First-principles data

We ran hybrid DFT (HSE06) on La2Si2Te (R-3m) and found that its elastic constant C33 is 133.6 GPa, its elastic constant C44 is 53.93 GPa, its Poisson's ratio (Voigt–Reuss–Hill average) is 0.334, its longitudinal acoustic velocity (polycrystalline average) is 4.173 km/s, its transverse sound velocity v_t of the polycrystalline aggregate is 2.085 km/s and its elastic Debye temperature θ_D is 234.4 K.
When TiNb2Rh3 (P4/mmm) is calculated with DFT-PBEsol, the mean density of states in a window of roughly ±0.2 eV centred on E_F is 0.750 states/eV per atom, the VRH shear modulus G is 81.38 GPa, the E_VRH is 218.8 GPa, the elastic constant C11 is 372.4 GPa, the elastic constant C12 is 129.3 GPa and the elastic constant C13 is 186.4 GPa.
We ran DFT (r2SCAN) on Rh2La2Sb (Immm) and found that its calculated bandgap energy is 0.00 eV.
We ran EV93 on NiFePt2Ca4N2 (I4/mmm) (+1.6% (001) biaxial strain) and found that its mean density of states in a window of roughly ±0.2 eV centred on E_F is 0.327 states/eV per atom, its spin polarisation in the vicinity of the Fermi level is 15.61 % and its maximum spin magnetic moment on a single atom is 2.146 Bohr magnetons.
When Ca2In2I3Cl3 (Cm) is calculated with WC (remark: doubtful), the directionally averaged hole effective mass (harmonic mean) is 0.909 m_e.
We ran PET-MAD-S 1.6 (machine-learned potential) on GaFrTe2 (P6_3/mmc) and found that its softest optical mode frequency at q = 0 (negative if unstable) is 25.04 1/cm.
When PtK2S2 (Immm) (+3% (010) biaxial strain) is calculated with DFT-PBEsol, the static dielectric constant is 10.5.
When Sn5Pb4Si3 (P3m1) is calculated with PET-MAD-S 1.6 (machine-learned potential), the atomic volume is 33.3 Å³/atom.
We ran DFT-PBEsol on In5Cu (P4/mmm) and found that its mean density of states in a window of roughly ±0.2 eV centred on E_F is 0.429 states/eV per atom.
We ran r2SCAN+D3(BJ) on InGaAl4P6 (P3m1) and found that its calculated bandgap energy is 1.51 eV.
We ran DFT-PBEsol on VRbOBr2Cl2 (C2) and found that its atomic volume is 27.5 Å³/atom.
We ran TM on InGaAl2P4 (P-42m) and found that its atomic volume is 21.3 Å³/atom.
When ScY3S8 (P1) is calculated with RS-DDH, the calculated bandgap energy is 2.78 eV.
When SrPtSn2Si (I4mm) is calculated with PET-OMat-S (machine-learned potential) (remark: without LO-TO splitting), the highest phonon wavenumber at q = 0 (without LO–TO splitting) is 354 1/cm.
When CrNb2Ti (P4/mmm) is calculated with hybrid DFT (HSE06) (remark: doubtful: the cell is unstable against strain in DFT), the elastic constant C44 is 39.98 GPa, the Poisson's ratio (Voigt–Reuss–Hill average) is 0.359, the longitudinal acoustic velocity (polycrystalline average) is 5.682 km/s, the transverse sound velocity v_t of the polycrystalline aggregate is 2.666 km/s and the elastic Debye temperature θ_D is 354.2 K.
We ran DFT (r2SCAN) on YInSc6N8 (R3m) and found that its directionally averaged hole effective mass (harmonic mean) is 0.403 m_e.